reaction Ti(N(CH3)2)2Cl2* + Si* → Ti(N(CH3)2)2Cl* + SiCl* on Si-terminated C49-TiSi2(021) (axes a < c < b)
functional: rev-vdW-DF2
Ti-Cl bond length in the transition state (breaking bond): 2.37 angstrom
Cl···Si distance in the TS geometry (bond making): 2.78 angstrom
absolute value of the transition-state imaginary frequency, frozen slab: 19 1/cm
q_Bader(ads) at the TS: -1.00 e
zero-point vibrational energy correction to the forward reaction barrier: 0.00 eV